Computed values

Compound & Symmetry & Case & Functional & Remark & Result \\
\hline
the gas-phase reaction BMe(OH)2 → B(OH)2 + Me & - & - & CCSD(T)//PBE0-D3(BJ) & not checked against measurements & BDE at 298 K 437.2 kJ/mol \\
β-ZrF4(100) & - & reaction Zr* + 4 F* + 3 HCOOH(g) → Zr vacancy + ZrF(HCOO)3(g) + 3 HF(g) at a top Zr atom (originally bonded to 6 F), 1.54 nm² cell & RPBE//r2SCAN+rVV10 & r2SCAN+rVV10 missed its lab check on which materials etch & overall ΔE per removed atom 1.95 eV \\
oxygen vacancy near the a-HfO2/a-InGaZn4O7 interface & - & 5.4 Å into the amorphous HfO2 from interface 1, total charge +2, reaction: H in the O vacancy + H on a nearby anion → the vacancy + H2 & HISS & one path at one site in one model; not checked against measurements & forward reaction barrier 1.39 eV; reverse energy barrier 0.41 eV; ΔE_rxn 0.98 eV \\
reaction Ir(acac)* → Ir(CH3C(O)CC(CH3)O)* + H* on Ir(211) & - & acac: acetylacetonate & r2SCAN+rVV10//rev-vdW-DF2 & this method puts whole depositions too far uphill & Δ_rE for separately adsorbed species -0.42 eV \\
surface reaction MoO(NH)(OH)(ads) → Mo(NH)(OH)(ads) + O(ads) on the Mo/N-terminated (001) plane of β-Mo2N & - & - & rev-vdW-DF2 & this method missed its lab check & energy barrier for the surface reaction from the adsorbed initial state 0.90 eV \\
the gas-phase dissociative ionization e⁻ + FeOBr2 → FeOBr⁺ + Br + 2 e⁻ & - & - & CCSD(T)//ωB97X-D3(BJ) & not checked against measurements; some of this molecule's thresholds have a large triples correction; spin-contaminated & thermochemical threshold E_th(0 K) 11.87 eV \\
AlI2 on Al/Ni-terminated NiAl(110) & - & - & r2SCAN+rVV10//rev-vdW-DF2 & the same calculation in rev-vdW-DF2 missed its lab check; some starts fell apart, so it may be short-lived & E_f [reference phases: Al(s), HI(g), H2(g)] -3.66 eV \\
HfO2/SiO2 on (001) Si0.75Ge0.25 coherently strained to silicon & - & O atom (bonded to 2 Si at 1.60 to 1.68 Å with an angle of 147°; 2.6 Å from the defect's centre; at the Si0.75Ge0.25/SiO2 interface at the channel's upper face) at interstitial H (charge +1; 0.9 Å into the Si0.75Ge0.25 from the Si0.75Ge0.25/SiO2 interface at the channel's upper face) in a stack & HSE06 ΔSCF & atoms' shifts narrowly missed their lab check; one small model of the interface; the alloy is an ordered stand-in & O 1s core-level shift (CLS) referenced to the mean binding energy within the a-SiO2 on the channel's upper side in the absence of the defect -0.05 eV \\
surface-bound CHOH on silicon-terminated Mo5Si3(110) & - & - & optB88-vdW//rev-vdW-DF2 & the same calculation in rev-vdW-DF2 missed its lab check & formation energy referenced to gas-phase CH4, H2O and H2 1.39 eV \\
rearranged form of bare β-Si3N4(0001) & - & recoil ejection of N from the surface, kick 50° from the outward normal at a random open azimuth to the N atom, which has 2 N-Si bonds to the surface and is outermost, 1.50 nm² cell at 0 K & r2SCAN & on a coarse k-mesh that may miss the band edges & computed slab band gap before the recoil 3.23 eV \\
(0001)-oriented wurtzite Al0.67Sc0.33N between short-circuited silicon-terminated CoSi2(111) electrodes & - & 8 cation planes thick, ordered alloy with zigzag chains of the rarer cation, fluorite-type CoSi2 strained to fit the film, abrupt single-domain model, polarized from bottom to top, with one N moved from the film's outermost layer into the electrode at the top interface, one per 83 Å², neutral cell, planes counted from the interface that the polarization points away from & r2SCAN+rVV10 & not checked against measurements; an electrode reconstructed & layer-resolved density of states at E_F for cation layer 1 0.012 per eV per cation; layer-resolved density of states at E_F for cation layer 2 0.0012 per eV per cation; layer-resolved density of states at E_F for cation layer 3 0.00016 per eV per cation; layer-resolved density of states at E_F for cation layer 4 6.2e-05 per eV per cation; layer-resolved density of states at E_F for cation layer 5 0.00031 per eV per cation; layer-resolved density of states at E_F for cation layer 6 0.0012 per eV per cation \\
O_i in a-In-Zn-O (In:Zn = 1:3) & - & peroxide dumbbell when relaxed at charge 0, O–Zn 1.95 Å and O–In 2.21 Å at one end, O–Zn 1.95/2.06 Å at the other & r2SCAN & a learned potential made the glass; not checked against measurements, and a related check on crystals missed; one site in one model; includes a lasting rearrangement of the glass & (0/2−) level relative to the valence band maximum 0.81 eV \\
SiIN(C(CH3)(NCH3))(CH3) adsorbed on Ru/Si-terminated CsCl-type RuSi(110) & - & - & RPBE//rev-vdW-DF2 & the same calculation in rev-vdW-DF2 missed its lab check & formation energy with respect to gaseous CH4, NH3, SiH4, HI and H2 3.81 eV \\
interstitial H in a stack of monoclinic HfO2(010) between TiN(001) electrodes with 3.7 extra O per nm² & - & defect in the m-HfO2 layer, 10.9 Å away from the electrode's terminating plane at interface 1, at a density of 9.4 × 10¹³ cm⁻² & LAK & one site in one model; includes a wider rearrangement of the stack; only one void was searched; not checked against measurements & ΔE_f at the gate-electrode Fermi level, H2 molecules as reference 1.17 eV \\
a-SiO2 slab with 4.1 surface OH per nm² & - & inhibitor layer of butyl(dimethylamino)dimethylsilane (bound by SiMe2(nBu)(NMe2) + H* → SiC6H15* + C2H7N), lateral cell area: 1.45 nm² & r2SCAN+rVV10 & this method missed its lab check on layers' densities and losses; one patch of a glass that a learned potential made; the slab has a lower form & saturation density of molecules, until sites are exhausted or further molecules bind over 0.6 eV more weakly than the first 2.1 molecules per nm² \\
one silver atom on a suspended hexagonal BN single layer with one boron monovacancy & - & as adsorbed, periodic sheet model with 71 atoms & HSE06+rVV10 on r2SCAN+rVV10 geometries & - & HOMO energy relative to the vacuum level on the atom's side -6.18 eV; E_LUMO − E_vac (atom side) -3.70 eV \\
amorphous In-Ga-Zn oxide (In:Ga:Zn = 1:3:2) & - & Ga atom (bonded to 4 O at 1.80 to 1.89 Å), defect-free, quenched sample 3 & HSE06 on r2SCAN geometries & such values missed their lab check; a learned potential made the glass & C_Q (e²qQ/h) of ⁷¹Ga 22.9 MHz \\
amorphous In-Ga-O with In:Ga = 3:1 & - & O atom (bonded to 3 In and 1 Ga; 3.48 Å from the defect) at an O vacancy holding two H (charge +2; as one H on metal and a hydroxyl; the missing O was bonded to 1 In and 2 Ga; nearest metals Ga at 1.7 Å, Ga at 2.2 Å, In at 2.4 Å, In at 3.2 Å and Ga at 3.4 Å) & LAK on r2SCAN geometries & such values missed their lab check; a learned potential made the glass; includes a lasting rearrangement of the glass & ¹⁷O quadrupole coupling C_Q (eQV_zz/h) 1.95 MHz \\
gaseous ReI2⁻ & - & quintet, anion of: rhenium diiodide & ωB97X-D3(BJ) & - & ZPE 0.029 eV \\
cubic BAs & F-43m & Zn on B's site, charge -1 & PBEsol (partly with r2SCAN force constants) + T-matrix & not checked against measurements & phonon-scattering resonance frequency f_res 3.3 THz \\
w-Al0.67Sc0.33N:B with B at 2.08% of cation sites & - & σ = 0, single SQS configuration, Al31Sc16BN48 & r2SCAN+rVV10 & - & static dielectric tensor component ε_11 = ε_22 at constant strain (3 ∥ c) 9.55; static k value along c at fixed strain 13.72 \\
gaseous Zn(nBu) & - & name: butylzinc & ωB97M-V//ωB97X-D3(BJ) & - & zinc 4s content of the orbital vacated by vertical electron removal 48 %; carbon 2p content of the orbital vacated by vertical electron removal 30 %; carbon 2s content of the orbital vacated by vertical electron removal 5 %; vacated-MO fraction outside the free atoms' occupied AO shells (vertical ionization) 13 %; r_rms of the orbital vacated on vertical ionisation 2.0 Å \\
yttrium-doped R3m InGaZnO4 with a dopant concentration of 3.1×10²¹ cm⁻³ (25% of the zinc sites) & - & host crystal with unmixed Ga and Zn layers at its undoped r2SCAN lattice constants, regularly spaced neutral dopants, without spin-orbit effects & LAK on r2SCAN geometries & the same calculation in HSE06 missed its lab check & c-axis optical effective mass of the undoped host at the same electron density in the rigid-band approximation 0.960 m₀; optical effective mass perpendicular to the c axis (undoped host, rigid bands, same electron concentration) 0.555 m₀ \\
Al3Sc & Pm-3m & Hf_{Al} center & r2SCAN & not checked against measurements & defect formation energy of dissolved Hf, chemical potentials fixed by bulk Hf and bulk Al 1.24 eV \\
the gas-phase reaction CoCp2 + NH3 → CoCp(NH2) + CpH & - & - & ωB97M(2)//PBE0-D3(BJ) & not checked against measurements; far from the other functionals; a ground state's spin is unsure & enthalpy of reaction at 298 K 252.1 kJ/mol \\
bare monoclinic WO3(001) & - & ordered monolayer of the phosphonic acid C11H25O3P (R-PO(OH)2 → RPO3H* + H*, R = undecyl, H* on a surface anion) & optB88-vdW on rev-vdW-DF2 geometries & not checked against measurements; a small difference, which magnifies errors; at one density or more, protons moved, so the layer isn't quite the equation's product & differential reaction energy per molecule from 1.84 to 3.69 molecules/nm² (negative = favorable) -3.3 eV \\
the aqueous equilibrium [Cu(C2H3N3)(H2O)2]⁺ ⇌ [Cu(C2H3N3)(OH)] + H2O + H⁺ & - & ligand, in any protonation state: 1,2,4-triazole & PBE0-D3(BJ)/SMD//B3LYP-D4 with 12 explicit outer waters & the same calculation in ωB97M-V/SMD missed its lab check; the method's mean absolute error on like measurements is 2.2 log units; a structure keeps a stray imaginary mode & acid dissociation exponent at 25 °C 5.7 \\
gas-phase reaction e + CHF2Cl → CHF2 + Cl⁺ + 2e & - & - & r2SCAN-D4//ωB97X-D3(BJ) & - & thermochemical threshold E_th(0 K) 16.58 eV \\
wurtzite GaN & P63mc & interstitial Ag, in its lowest form at each charge & HSE06 & not checked against measurements & defect relaxation volume in charge state +2 at E_F = E_VBM 20.5 Å3; relaxation volume for q = +2, E_F at the CBM 32.7 Å3; dΔE_f/dε for (001) in-plane biaxial strain (positive in tension), q = +2, ε_F = 0 at the VBM -385 meV/%; strain sensitivity of the defect formation energy under [100] uniaxial tensile stress, signed minimum over orientations (q = +2, Fermi level at VBM) -135 meV/%; maximum strain derivative of the defect formation energy over orientations, uniaxial tension along [100], charge state +2, Fermi level at the VBM -123 meV/% \\
InAs & - & Ti_{In} center, 1E20 defects/cc, defect charge +1, free-carrier scattering off & r2SCAN + T-matrix and Boltzmann transport & this method missed its lab check on dopants that give free carriers; the defect's scattering is probably a little low; the host's gap nearly or wholly closes in this functional & lattice thermal conductivity at 300 K with defect scattering from force-constant changes only 17.0 W m-1 K-1 \\
AlN(0001) with three NH2 and one NH3 per four surface Al atoms (one adsorbate on each) & - & band of the antisymmetric N-H stretch of hydrogen-bonded NH3 bonded to Al (3 modes per cell), lateral cell size 1.0 nm² & r2SCAN+rVV10 & the slab has an unscreened polarization field & harmonic band position averaged over modes with intensities as weights 3316 cm^-1; harmonic freq. (deuterated, H → D) 2442 cm^-1 \\
reactant complex of the gas-phase oxygen transfer Ru(chd)(CO)2 + N2O → RuO(chd)(CO)2 + N2 & - & singlet; chd: 1,3-cyclohexadiene & ωB97X-D3(BJ) & - & molar entropy at 298 K and 1 bar referenced to the isolated reactants -150.5 J/(mol K); d(Ru–N) of the additional bond between the reactants 2.14 Å; MBO of the extra Ru–N bond between the two reactants 0.19; Hirshfeld charge of the first reactant fragment -0.05 e \\